First-principles data

Q: What does rev-vdW-DF2 give for CHCCHO adsorbed on the Co(0001) surface (remark: this method missed its lab check)?
A: The binding energy to the surface (negative if bound) is -3.42 eV and the formation energy taking CH4(g), H2O(g) and H2(g) as reference states is 3.51 eV.

Task: estimate the transition-state theory on HSE06-D3(BJ)//r2SCAN+rVV10 result for the reaction O-H* + Ru(EtCp)2 → O-Ru(EtCp)* + EtCpH (Ru(EtCp)2 = bis(ethylcyclopentadienyl)ruthenium) at a full inhibitor layer of hexamethyldisilazane (bound by SiMe3(NHSiMe3) + H* → SiC3H9* + SiC3H11N; 2.8 per nm²) on a-SiO2 slab with 4.1 surface OH per nm² (1.45 nm² supercell, gas pressure 10 Pa) (remark: not checked against measurements; from a constrained structure, not a true saddle; one patch of a glass that a learned potential made; the final products' energy is unknown; the slab has a lower form; with estimated vibrations).
Answer: log10 of the net rate per site in s⁻¹ at 150 °C, ignoring competing reactions -66.4, log10 of the net rate per site in s⁻¹ at 250 °C, ignoring competing reactions -54.4 and log10 of the net rate per site in s⁻¹ at 350 °C, ignoring competing reactions -46.1

Q: What does rev-vdW-DF2//r2SCAN+rVV10 give for (diisopropylamino)silane adsorbed on a full inhibitor layer of aniline (bound by aniline → C6H6N* + ½ H2; 2.0 per nm²) on bare W(110) (1.48 nm² cell) (remark: not checked against measurements)?
A: The E_ads of the molecule (negative = bound) is -3.19 eV.

Task: estimate the harmonic transition-state theory on RPBE//rev-vdW-DF2 result for the reaction Ti(CH3CH(CH3)O)3(NH2)* → Ti(CH3CH(CH3)O)3* + NH2* on N/Ti-terminated TiN(100).
Answer: log10(kf/s⁻¹) at 200 °C -0.2, log10(kf/s⁻¹) at 300 °C 2.3, log10(kf/s⁻¹) at 400 °C 4.1 and log10 kb (s⁻¹ per site, unit coverages) at 300 °C 5.9

Q: What does PBEsol give for Ta_Al in the TaN(001)/a-Al2O3/TaN(001) stack with 4.8 excess O per nm² (z = 2.4 Å from the electrode's outer plane, interface 1, 4 O coordination, 8.0×10¹³ cm⁻²) (remark: one site in one model; includes a wider rearrangement of the stack; only its sign was checked against measurements)?
A: The change in electron barrier height, ΔΦB,n (positive = higher EWF) is 0.05 eV.

Q: What does transition-state theory on ωB97M-V//r2SCAN+rVV10 give for the reaction AcOH → OAc* + H* (by O-H scission, opening one of the surface's Si-N bonds; AcOH = acetic acid) on β-Si3N4(0001) with surface group densities of 6.0 nm⁻² (OH) and 6.0 nm⁻² (NH) (1.50 nm² supercell, gas pressure 10 Pa) (remark: r2SCAN+rVV10 missed its lab check on sticking probabilities; a higher saddle may lie on the way; a lower path may exist; the product can fall back, so it assumes a further step that takes 1 s; the slab has a lower form; with estimated vibrations)?
A: The log10 of the net rate per site in s⁻¹ at 150 °C, ignoring competing reactions is -21.6, the log10 of the net rate per site in s⁻¹ at 250 °C, ignoring competing reactions is -20.2, the log10 of the net rate per site in s⁻¹ at 350 °C, ignoring competing reactions is -19.2 and the log10 of the net rate per site in s⁻¹ at 450 °C, ignoring competing reactions is -18.5.

Q: What does PBEsol on rescaled r2SCAN geometries give for a free-standing 1.21 nm diameter [100] nanowire of TiSi2 [Fddd] (with a the shortest axis and c the longest, 39 atoms per repeat, as Ti13Si26) (remark: not checked against measurements; partly reconstructed from the ideal cut)?
A: The E − E_bulk per atom at 0 K is 0.604 eV/atom and the excess energy per unit nominal surface area at 0 K is 2.10 J/m2.

Task: estimate the r2SCAN+rVV10 result for a 6-atom Al cluster on the bare MgO(100) surface (most stable 3D or vertical isomer).
Answer: shortest Al-Al internuclear distance in the cluster 2.51 Å, shortest bond length to surface O 1.97 Å, cluster net spin magnetic moment from Hirshfeld analysis 0.0 μB and adhesion energy from a single-point free-cluster reference at the supported geometry (positive if bound) 4.78 eV

Q: What does PBE0-D3(BJ)//ωB97X-D3(BJ) give for the gas-phase dissociative electron attachment e⁻ + HfCpMe3 → HfCpMe2 + CH3⁻ (remark: not checked against measurements)?
A: The thermochemical reaction threshold ΔE(0 K) is 3.35 eV.

Task: estimate the DD-PBE0 on HSE06 geometries result for fluorine at the carbon position in 4H-silicon carbide (4H polytype, charge +2, spin 1/2, on the quasi-cubic site of C, about Cs symmetry, nucleus: Si with 4 C at 1.88 to 1.89 Å, 3.14 Å from the atom with the most spin) (remark: this charge is never the stable one; the isotropic part lacks core polarization).
Answer: ²⁹Si a_iso -107 MHz and anisotropic ²⁹Si hyperfine constant b (A∥ = a + 2b) -1.20 MHz

Q: What does DD-RSH-CAM give for interstitial W in BN [F-43m]?
A: The W–N nearest-neighbour bond length for charge +3 is 1.84 Å, the W–N nearest-neighbour bond length for charge +2 is 1.86 Å, the W–B nearest-neighbour bond length for charge +1 is 1.89 Å, the W–B nearest-neighbour bond length for charge 0 is 1.89 Å and the W–B nearest-neighbour bond length for charge -2 is 1.88 Å.

Q: What does LDA + Landauer transport give for cobalt at a coherent Σ3 (111)[1-10] twin boundary in face-centered cubic copper (Cu-site substitution, solute areal density 1.51 nm⁻²) (remark: the same calculation in r2SCAN missed its lab check on pure metals' clean boundaries; the solute hardly binds there; the solute's site lies off the boundary plane; the functionals differ widely on the added resistance; what a magnetic solute adds depends strongly on the functional; may not be converged)?
A: The spin-resolved specific resistance (spin up) is 0.133 fΩ m² and the specific resistance, ↓ spin channel only is 0.491 fΩ m².

Q: What does LAK on r2SCAN geometries give for bulk InAs (F-43m) in which 3.12% of the arsenic sites are occupied by selenium (impurity density 5.6×10²⁰ cm⁻³) (periodic dopant array, charge state q = 0, cell fixed to the undoped r2SCAN+rVV10 lattice, no SOC) (remark: the same calculation in HSE06 missed its lab check; the sampled k-points may miss some valleys)?
A: The EF − EV is 1.762 eV, the optical band gap widening is 1.281 eV, the optical effective mass of electrons m*_opt is 0.255 m_e and the intraband plasma frequency is 1.73 eV.

Task: estimate the scalar-relativistic CCSD(T) result for a single gas-phase pair of neutral Sb and W atoms (lowest-lying state found, central collision (b = 0), energy in the centre-of-mass frame) (remark: not checked against measurements; lacks spin-orbit coupling, which matters here).
Answer: minimum approach distance at an energy of 1 eV 1.993 Å, minimum approach distance at an energy of 3 eV 1.916 Å, minimum approach distance at an energy of 10 eV 1.757 Å, minimum approach distance at an energy of 30 eV 1.540 Å and minimum approach distance at an energy of 100 eV 1.253 Å

Task: estimate the optB88-vdW//r2SCAN+rVV10 result for bis(ethylcyclopentadienyl)ruthenium adsorbed on a full inhibitor layer of acetylacetone (enol) (bound by Hacac + OH* → C5H7O2* + H2O; 3.1 per nm²), less one molecule per cell, on a-Ta2O5 slab with 4.7 surface OH per nm² (1.27 nm² surface unit cell) (remark: not checked against measurements; one patch of a glass that a learned potential made; the slab has a lower form).
Answer: E_ads of the molecule (negative = bound) -1.37 eV

Task: estimate the r2SCAN+rVV10 result for an N atom (bonded to 3 C, and to Mo of the surface) of intact adsorbed NMe3 on Mo(110) with half a monolayer of O adsorbed at three-fold hollows in a (2×1) pattern (adsorption density 0.89 nm⁻²).
Answer: smallest bonded N–C distance 1.47 Å, max. N-C bond distance 1.48 Å, bond length between adsorbate N and surface Mo 2.64 Å and perpendicular height above the outermost heavy atom of the adsorbate-free substrate 1.6 Å

Q: What does RPBE//rev-vdW-DF2 give for the reaction Al(dmap)* → Al* + dmap* on Al/Ni-terminated NiAl(110) (dmap: 1-dimethylamino-2-propoxide) (remark: DFT didn't follow the whole path)?
A: The intrinsic activation energy of the surface step, from the adsorbed reactant is 2.43 eV.

Task: estimate the CCSD(T)//ωB97X-D3(BJ) result for the gas-phase dissociation MoMeF → MoF + CH3 (remark: not checked against measurements).
Answer: bond cleavage energy at 0 K 2.42 eV

Q: What does vdW-DF2 give for SiH2(NMe2)2 adsorbed on bare CoSi2(111), ending in a Si-Co-Si trilayer (molecular adsorption, coverage 0.91 nm⁻²) (remark: partly dissociated, with a bond stretched by over 18%)?
A: The min. d(Si–Co), adsorbate Si to surface Co is 2.40 Å.

Task: estimate the optB88-vdW//rev-vdW-DF2 result for Al(N(CH3)2)3 adsorbed on a (100)-oriented, aluminum-terminated RuAl substrate (remark: the same calculation in rev-vdW-DF2 missed its lab check on binding energies).
Answer: harmonic Gibbs free energy of adsorption at 10 Pa and 200 °C -1.48 eV, harmonic Gibbs free energy of adsorption at 10 Pa and 300 °C -1.15 eV and harmonic Gibbs free energy of adsorption at 10 Pa and 400 °C -0.84 eV

Task: estimate the LAK on r2SCAN geometries result for an O atom (bonded to 3 In at 2.06 to 2.21 Å) in amorphous-phase In2O3 (pristine, quenched model 4) (remark: such values missed their lab check; a learned potential made the glass).
Answer: ¹⁷O NMR quadrupolar coupling parameter C_Q 4.28 MHz

Task: estimate the ωB97M-V//ωB97X-D3(BJ) result for the gas-phase dissociation GaMe(OAc) → GaMe + OAc (remark: not checked against measurements).
Answer: bond cleavage energy at 0 K 3.10 eV

Q: What does CCSD(T)//ωB97X-D3(BJ) give for the gas-phase dissociative ionization e⁻ + YCl3(OH2) → YCl2(OH2) + Cl⁺ + 2 e⁻ (remark: not checked against measurements)?
A: The thermochemical reaction threshold ΔE(0 K) is 18.50 eV.

Task: estimate the rev-vdW-DF2 result for the bond scission of adsorbed CH2C(CH2)CH2O that gives CH2C(CH2)CHO* and H* on ruthenium (10-11) (remark: the saddle is mainly another motion than the bond's breaking).
Answer: d(C–H) at the transition state for the bond being cleaved 1.19 Å, transition-state imaginary-mode wavenumber with immobile slab atoms, sign dropped 21 cm^-1, Bader charge on the adsorbate in the transition state (net) -0.81 e and change in forward activation energy on including zero-point energy -0.08 eV

Q: What does ωB97M-V//ωB97X-D3(BJ) give for the gas-phase dissociation GeEt2Cl2 → GeEt2Cl + Cl (remark: not checked against measurements)?
A: The bond cleavage energy at 0 K is 4.31 eV.

Q: What does RPBE on r2SCAN geometries give for Rh_Ni in a-Ni50Ta50 (averaged over the different sites) (remark: not checked against measurements; a learned potential made the glass; only 2 sites gave a value)?
A: The substitutional defect formation energy (bulk Rh and bulk Ni reservoirs) is -0.28 eV.

Q: What does HSE06 give for polar orthorhombic (Pca21) ZrO2 with Mg on 3.12% of the cation sites and Nb on 6.25% of the cation sites (zero external stress, random alloy modelled by one Zr29Nb2MgO64 SQS) (remark: not checked against measurements)?
A: The K_VRH is 194 GPa and the Hill-averaged shear modulus is 104 GPa.

Q: What does rev-vdW-DF2 give for solid SbBr3 (molecular crystal, space group Pnma) (remark: the crystal's bond lengths may be wrong, to judge by measurements)?
A: The calculated density is 4.647 g/cc, the shortest lattice parameter is 4.189 Å, the second-shortest cell length is 9.780 Å, the longest lattice parameter is 12.611 Å and the lowest optical phonon frequency at q = 0 is 19 cm^-1.

Q: What does r2SCAN+rVV10 give for Ti(OiPr)4 adsorbed on bare bixbyite Y2O3(111) (molecular adsorption, coverage 0.52 nm⁻²)?
A: The min. d(O–Y), adsorbate O to surface Y is 2.38 Å, the min. d(Ti–O), adsorbate Ti to surface O is 1.92 Å, the largest Δr(Ti–O) upon adsorption is 0.154 Å and the largest Δr(C–O) upon adsorption is 0.011 Å.

Task: estimate the LDA result for polar orthorhombic (Pca21) Hf0.5Zr0.5O2 with Sc on 3.12% of the cation sites and Ta on 3.12% of the cation sites (zero external stress, random alloy modelled by one Hf15Zr15ScTaO64 SQS) (remark: not checked against measurements).
Answer: a 5.192 Å, b-axis length 4.990 Å and c-axis length 5.009 Å

Task: estimate the transition-state theory on r2SCAN+rVV10 result for tetrakis(dimethylamido)hafnium adsorbed on a full inhibitor layer of butylphosphonic acid (bound by BuPO3H2 + OH* → PC4H10O3* + H2O; 5.4 per nm²), less one molecule per cell, on amorphous Al2O3 with 7.2 OH per nm² (1.11 nm² cell, gas at 10 Pa) (remark: not checked against measurements; one patch of a glass that a learned potential made; the reference layer relaxed to a lower form; the slab has a lower form; with estimated vibrations).
Answer: lg θeq for molecular adsorption at 250 °C, with no reactions considered -7.3

Q: What does DD-r2SCAN give for a vacancy of Si next to interstitial F in zinc-blende SiGe [F-43m] (an ordered alloy, net spin 0 μB at charge +1 and 1 μB at charge 0) (remark: the same atoms are lower as another defect; the carrier changes its orbital on the way; such barriers missed their lab check, and real ones can be far lower)?
A: The ΔEb for e⁻ capture (Marcus), initial charge state +1 is 0.75 eV, the ΔEb for hole capture, q = 0 (classical, from potential energy curves along the configuration coordinate) is 0.03 eV and the hole capture barrier from Marcus theory (initial charge state 0) is 0.02 eV.